DFT results

scalar-relativistic MP2 predicts that the Cd–Hg pair (neutral atoms, isolated) (lowest-energy electronic solution found, vs. two non-interacting atoms) (remark: not checked against measurements) has a V(r = 2.6 Å) of 0.293 eV, a V(r = 2.8 Å) of 0.057 eV and a V(r = 3 Å) of -0.043 eV.
scalar-relativistic CCSD(T) predicts that the Ca–Re pair (neutral atoms, isolated) (lowest-energy electronic solution found, vs. two non-interacting atoms) (remark: not checked against measurements; lacks spin-orbit coupling, which matters here) has a V(r = 1 Å) of 142.9 eV, a V(r = 1.1 Å) of 91.05 eV, a V(r = 1.2 Å) of 58.96 eV, a V(r = 1.3 Å) of 38.11 eV, a V(r = 1.4 Å) of 24.41 eV and a V(r = 1.5 Å) of 15.64 eV.
scalar-relativistic ωB97M-V predicts that the He–Ba pair (neutral atoms, isolated) (lowest-energy electronic solution found, vs. two non-interacting atoms) (remark: not checked against measurements) has a V(r = 0.1 Å) of 7460.4 eV, a V(r = 0.125 Å) of 5173.2 eV, a V(r = 0.15 Å) of 3794.6 eV, a V(r = 0.2 Å) of 2260.8 eV, a V(r = 0.25 Å) of 1442.2 eV and a V(r = 0.3 Å) of 963.1 eV.
scalar-relativistic PBE0 predicts that an isolated pair of neutral Te and Pt atoms (lowest electronic state found, relative to the separate atoms) (remark: not checked against measurements; lacks spin-orbit coupling, which matters here) has a V(r = 1.2 Å) of 134.5 eV, a V(r = 1.3 Å) of 85.49 eV, a V(r = 1.4 Å) of 53.20 eV, a V(r = 1.5 Å) of 32.34 eV, a V(r = 1.6 Å) of 18.80 eV and a V(r = 1.8 Å) of 4.383 eV.
scalar-relativistic ωB97M-V gives an isolated pair of neutral Mg and Cl atoms (lowest electronic state found, relative to the separate atoms) (remark: not checked against measurements) a V(r = 0.9 Å) of 81.47 eV, a V(r = 1 Å) of 56.63 eV, a V(r = 1.1 Å) of 39.62 eV, a V(r = 1.2 Å) of 26.99 eV, a V(r = 1.3 Å) of 17.45 eV and a V(r = 1.4 Å) of 10.48 eV.
scalar-relativistic ωB97M-V predicts that the V–Ge pair (neutral atoms, isolated) (lowest-energy electronic solution found, vs. two non-interacting atoms) (remark: not checked against measurements) has a V(r = 2 Å) of -0.563 eV and a V(r = 2.2 Å) of -1.370 eV.
scalar-relativistic ωB97M-V predicts that an isolated pair of neutral Cl and K atoms (lowest electronic state found, relative to the separate atoms) (remark: not checked against measurements) has a V(r = 1.6 Å) of 8.846 eV, a V(r = 1.8 Å) of 2.121 eV, a V(r = 2 Å) of -1.539 eV and a V(r = 2.2 Å) of -3.375 eV.
scalar-relativistic CCSD(T) gives the Se–Rh pair (neutral atoms, isolated) (lowest-energy electronic solution found, vs. two non-interacting atoms) (remark: not checked against measurements) a V(r = 0.45 Å) of 3195.6 eV, a V(r = 0.5 Å) of 2270.7 eV, a V(r = 0.6 Å) of 1220.3 eV, a V(r = 0.7 Å) of 715.6 eV, a V(r = 0.8 Å) of 441.3 eV and a V(r = 0.9 Å) of 276.8 eV.
scalar-relativistic r2SCAN gives an isolated pair of neutral W and Tl atoms (lowest electronic state found, relative to the separate atoms) (remark: not checked against measurements) a V(r = 1 Å) of 339.3 eV and a V(r = 1.1 Å) of 216.2 eV.
scalar-relativistic ωB97M-V predicts that the N–W pair (neutral atoms, isolated) (lowest-energy electronic solution found, vs. two non-interacting atoms) (remark: not checked against measurements) has a V(r = 0.5 Å) of 771.4 eV, a V(r = 0.6 Å) of 424.4 eV and a V(r = 0.7 Å) of 238.5 eV.
scalar-relativistic PBE0 predicts that a pair of neutral Ge atoms in vacuum (lowest-energy electronic solution found, vs. two non-interacting atoms) (remark: not checked against measurements) has a V(r = 0.6 Å) of 898.0 eV, a V(r = 0.7 Å) of 528.3 eV, a V(r = 0.8 Å) of 297.7 eV, a V(r = 0.9 Å) of 171.5 eV, a V(r = 1 Å) of 102.7 eV and a V(r = 1.1 Å) of 63.29 eV.
scalar-relativistic ωB97M-V gives the Ru–Bi pair (neutral atoms, isolated) (lowest-energy electronic solution found, vs. two non-interacting atoms) (remark: not checked against measurements; lacks spin-orbit coupling, which matters here) a V(r = 2 Å) of 1.615 eV, a V(r = 2.2 Å) of -0.873 eV and a V(r = 2.4 Å) of -1.700 eV.
scalar-relativistic ωB97M-V predicts that an isolated pair of neutral Ru and Rh atoms (lowest electronic state found, relative to the separate atoms) (remark: not checked against measurements) has a V(r = 0.3 Å) of 11565.2 eV, a V(r = 0.35 Å) of 7953.5 eV, a V(r = 0.4 Å) of 5470.3 eV, a V(r = 0.45 Å) of 3874.4 eV, a V(r = 0.5 Å) of 2839.0 eV and a V(r = 0.6 Å) of 1619.6 eV.
scalar-relativistic r2SCAN gives the Fe–Ba pair (neutral atoms, isolated) (lowest-energy electronic solution found, vs. two non-interacting atoms) (remark: not checked against measurements) a V(r = 2.2 Å) of -0.921 eV.
scalar-relativistic PBE0 predicts that the Ni–Se pair (neutral atoms, isolated) (lowest-energy electronic solution found, vs. two non-interacting atoms) (remark: not checked against measurements) has a V(r = 0.25 Å) of 9756.2 eV, a V(r = 0.3 Å) of 6424.9 eV, a V(r = 0.35 Å) of 4282.1 eV, a V(r = 0.4 Å) of 2909.3 eV, a V(r = 0.45 Å) of 2055.9 eV and a V(r = 0.5 Å) of 1502.9 eV.
scalar-relativistic r2SCAN predicts that the Be–Cd pair (neutral atoms, isolated) (lowest-energy electronic solution found, vs. two non-interacting atoms) (remark: not checked against measurements) has a V(r = 0.4 Å) of 776.0 eV, a V(r = 0.45 Å) of 566.6 eV, a V(r = 0.5 Å) of 426.0 eV, a V(r = 0.6 Å) of 255.4 eV, a V(r = 0.7 Å) of 156.7 eV and a V(r = 0.8 Å) of 95.75 eV.